Computed values

PbSi3Ge4 in P3m1 by r2SCAN => density of states within about 0.2 eV of the Fermi energy 0.128 states/eV per atom
LaIrAl6 intermetallic in P4/mmm, #123 by vdW-DF-cx => density of states within about 0.2 eV of the Fermi energy 0.353 states/eV per atom
BaAg2Ga intermetallic in R-3m, #166 by LDA => density of states within about 0.2 eV of the Fermi energy 0.534 states/eV per atom, average Fermi velocity 5.837 10⁵ m/s
VNb2 in P-3m1 by LAK => density of states within about 0.2 eV of the Fermi energy 1.567 states/eV per atom
ordered TiSi0.5Ge0.5 in Cmmm, #65 by LDA (VWN) => density of states within about 0.2 eV of the Fermi energy 0.635 states/eV per atom
Y3ZnAl2 intermetallic in P4/mmm, #123 by r²SCAN+rVV10+SOC => density of states within about 0.2 eV of the Fermi energy 0.447 states/eV per atom
La2PtS in R-3m by LDA => density of states within about 0.2 eV of the Fermi energy 0.727 states/eV per atom, average Fermi velocity 2.761 10⁵ m/s
Cu7Si in Fm-3m by LDA => density of states within about 0.2 eV of the Fermi energy 0.276 states/eV per atom
Zr2Au in I4/mcm by r2SCAN => density of states within about 0.2 eV of the Fermi energy 1.157 states/eV per atom, isotropically averaged Drude plasma energy 3.848 eV, free-carrier plasma energy in the ab plane 3.200 eV, c-axis Drude plasma frequency 4.893 eV, product of resistivity and electron mean free path, averaged over directions 10.52 10⁻¹⁶ Ω m², bulk resistivity × MFP, basal plane 15.28 10⁻¹⁶ Ω m²
1T-niobium(IV) selenide by LDA+SOC => density of states within about 0.2 eV of the Fermi energy 0.642 states/eV per atom, average Fermi velocity 4.275 10⁵ m/s
Ti3Zn2Ga intermetallic in P-3m1, #164, at the lattice parameters of Sc3Zn2Ga by AM05 => density of states within about 0.2 eV of the Fermi energy 1.093 states/eV per atom
Nb4GaGeC2 in P-6m2, #187 by rSCAN => density of states within about 0.2 eV of the Fermi energy 0.368 states/eV per atom
WNbCSn in P-3m1, #164 by LDA => density of states within about 0.2 eV of the Fermi energy 0.559 states/eV per atom
gold ruthenium bromide (Au2RuBr6) in R-3, #148, at the lattice parameters of Ag2RuBr6 by rVV10 => density of states within about 0.2 eV of the Fermi energy 1.058 states/eV per atom, spin polarization around the Fermi energy -13.61 %, largest single-site spin moment (m_max) 0.553 μB
cobalt gold phosphide (CoAuP) in P4/nmm, #129 by r²SCAN+rVV10 => density of states within about 0.2 eV of the Fermi energy 0.721 states/eV per atom
Sc3RuAg2 intermetallic in P4/mmm, #123, uniaxially strained by +2% along [001], zero transverse strain by PBEsol => density of states within about 0.2 eV of the Fermi energy 0.724 states/eV per atom, energy relative to the unstrained structure 3.085 meV atom⁻¹, uniaxial normal stress (compression negative) 2.484 GPa
V2Ru3Ir3 intermetallic in P-6m2, #187 by AM05 => density of states within about 0.2 eV of the Fermi energy 1.183 states/eV per atom
RuPtAl2 intermetallic in P4/mmm, #123 by r2SCAN => density of states within about 0.2 eV of the Fermi energy 0.151 states/eV per atom, average Fermi velocity 8.459 10⁵ m/s, isotropically averaged Drude plasma energy 4.955 eV, free-carrier plasma energy in the ab plane 4.823 eV, c-axis Drude plasma frequency 5.207 eV, product of resistivity and electron mean free path, averaged over directions 20.31 10⁻¹⁶ Ω m²
Rh3Zn intermetallic in P6_3/mmc, #194 by r²SCAN+SOC => density of states within about 0.2 eV of the Fermi energy 1.140 states/eV per atom
Nb3Au2 intermetallic in I4/mmm, #139, under biaxial strain of +2.4% in the (001) plane, other dimensions fixed by PBEsol => density of states within about 0.2 eV of the Fermi energy 0.686 states/eV per atom, energy relative to the unstrained structure 25.39 meV atom⁻¹, mean in-plane stress σ∥ (positive = tensile) 9.227 GPa
Y2Cu2GeSn in P-6m2 by LDA => density of states within about 0.2 eV of the Fermi energy 0.354 states/eV per atom
GeSbTe3 in R3m, #160, uniaxially strained by -2.4% along [1-100], zero transverse strain by rVV10 => density of states within about 0.2 eV of the Fermi energy 0.576 states/eV per atom, energy relative to the unstrained structure 3.320 meV atom⁻¹, uniaxial normal stress (compression negative) -1.488 GPa
ordered Ba0.5Sr0.5Zn2 in P6/mmm, #191 by HSE12 => density of states within about 0.2 eV of the Fermi energy 0.664 states/eV per atom
LaSc2Ga2 intermetallic in I4/mmm, #139 by r²SCAN+SOC => density of states within about 0.2 eV of the Fermi energy 0.713 states/eV per atom